With DFT (r2SCAN), we obtain for CaBaN₁₂ [Pm] a lattice constant a of 5.420 Å, a lattice constant b of 4.048 Å, a lattice constant c of 9.480 Å, a density of 2.807 g/cm³, a mean distance to the nearest neighbour of 1.378 Å and a β of the conventional cell of 100.7 °.

With hybrid DFT (HSE06), we obtain for Cu₂NiNb [P4mm] a volume of 13.0 Å³ per atom.

With PET-OMAD-S (machine-learned potential), we obtain for Zn₂AsN₃ [Cmc2₁] an elastic Debye temperature of 526.0 K.

With DFT (r2SCAN), we obtain for Au₃Zr [P6₃/mmc] a density of states within about 0.2 eV of the Fermi level of 0.633 states/eV per atom.